We ran LDA on the Mn_Cu defect in Cu₂Ti₃O (space group #213) (on 1 of 8 sublattice sites) (remark: doubtful: it includes the strain energy of another functional's geometry) and found that its substitution energy is 0.80 eV.

We ran PBEsol on the Si_Al defect in silver aluminum selenide (space group #84) (on 1 of 8 sublattice sites) and found that its substitution energy is 2.39 eV.

When O substituting for N in V3Ga2N (space group P4132) (1 in 4) is calculated with LDA (remark: doubtful: it includes the strain energy of another functional's geometry), the substitution energy is -0.83 eV.

When the Y_Sr defect in TiSc₂SrO₆ (space group #31) (on 1 of 4 sublattice sites) is calculated with SevenNet-0+D3(BJ) (machine-learned potential), the substitution energy is -1.09 eV.